BN in F-43m, interstitial As, charge +3 by HSE06 hybrid DFT => distance between As and its 3 nearest N neighbours 1.77 Å, spring constant along the As–N axis for each of the 3 nearest N atoms 24.4 eV/Å², separation between arsenic and its 4th closest neighboring nitrogen atom 1.85 Å, spring constant along the line from arsenic to the 4th closest nitrogen atom 12.5 eV/Å², nearest-neighbor As–B distance 1.98 Å, spring constant for stretching between arsenic and the closest boron atom 13.0 eV/Å²
wurtzite AlN, arsenic incorporated on the aluminum sublattice, net charge +2 e by r2SCAN meta-GGA => distance between As and its 4 nearest N neighbours 1.82 Å, spring constant along the As–N axis for each of the 4 nearest N atoms 14.1 eV/Å²